Computed values

We ran r2SCAN on OsRu3B8 [No. 25] and found that its formation enthalpy is -0.3 eV atom⁻¹.